{"formula": "PtCu3", "sg": "P4/nmm", "case": "+1.2% biaxial strain in the (001) plane", "xc": "TM", "average DOS within approximately ±0.2 eV of the Fermi level [states/eV per atom]": 0.492}
{"formula": "AlCu5", "sg": "P2/m", "case": "on the lattice of NiCu5", "xc": "r2SCAN", "average DOS within approximately ±0.2 eV of the Fermi level [states/eV per atom]": 0.282}